1. Hg2TeI2 [Cc]: DFT-HSE06 formation energy per atom -0.36 eV/atom